According to r2SCAN, ordered Mn₃In₀.₅Ga₀.₅C (Fm3̄m, No. 225) (+2% strain along the [001] axis, no transverse cell relaxation) (remark: without LO-TO splitting) has a maximum zone-center phonon frequency (no LO-TO splitting) of 629 1/cm.
According to r2SCAN, Zn2Cd3S3Se2 (R3m) (remark: without LO-TO splitting) has a maximum zone-center phonon frequency (no LO-TO splitting) of 322 1/cm.
According to r2SCAN, NiSbAs (P2₁/c, No. 14) (remark: without LO-TO splitting) has a maximum zone-center phonon frequency (no LO-TO splitting) of 263 1/cm.
According to PET-OMat-S (machine-learned potential), LaRhSiN (P4/nmm) (remark: without LO-TO splitting) has a maximum zone-center phonon frequency (no LO-TO splitting) of 749 1/cm.
According to PBEsol, BaPd₂Al (P6₃/mmc, No. 194) (remark: without LO-TO splitting) has a maximum zone-center phonon frequency (no LO-TO splitting) of 292 1/cm.
At the PET-OMat-S (machine-learned potential) level, CaMo₂O₅ (Pmmn, No. 59) (using the CaV₂O₅ cell parameters) (remark: without LO-TO splitting) shows a maximum zone-center phonon frequency (no LO-TO splitting) of 714 1/cm.
According to LDA, LiRhF₄ (Cmmm, No. 65) (+2.4% strain applied along the [010] axis) (remark: without LO-TO splitting) has a maximum zone-center phonon frequency (no LO-TO splitting) of 595 1/cm.
At the r2SCAN+D3(BJ) level, pyrite-type GeN₂ (remark: without LO-TO splitting) shows a maximum zone-center phonon frequency (no LO-TO splitting) of 993 1/cm.
At the r2SCAN+D3(BJ) level, NbOClBr₂ (C2, No. 5) (-0.8% strain applied along the [100] axis) (remark: without LO-TO splitting) shows a maximum zone-center phonon frequency (no LO-TO splitting) of 652 1/cm.
According to PBEsol, orthorhombic Ag₃Sn (biaxially strained by +1% in the (001) plane) (remark: without LO-TO splitting) has a maximum zone-center phonon frequency (no LO-TO splitting) of 155 1/cm.
At the HSE06 level, CaSWO₆ (P3, No. 143) (remark: without LO-TO splitting) shows a maximum zone-center phonon frequency (no LO-TO splitting) of 1038 1/cm.
At the PET-MAD-S 1.6 (machine-learned potential) level, Sn₇S₂SeTe₄ (R3m, No. 160) (remark: without LO-TO splitting) shows a maximum zone-center phonon frequency (no LO-TO splitting) of 203 1/cm.